DFT results

According to PBEsol ΔSCF on HSE06 geometries, a Si atom (bonded to 3 O at 1.61 to 1.65 Å and 1 Si at 2.49 Å; 1.2 Å from the defect's centre; 5.6 Å into the amorphous SiO2 from the interface) at an O vacancy (charge 0; 5.2 Å into the amorphous SiO2 from the interface) in a stack of SiO2/Si(001) (model 2) (remark: atoms' shifts narrowly missed their lab check; one small model of the interface; the frozen core made Si's shifts 12% too large in test molecules) has a core-level Si 2p binding-energy shift (relative to the same atom without the defect) of -0.57 eV, an initial-state part of the Si 2p shift (relative to the same atom without the defect) of -0.07 eV and a final-state (screening) part of the Si 2p shift (relative to the same atom without the defect) of -0.50 eV.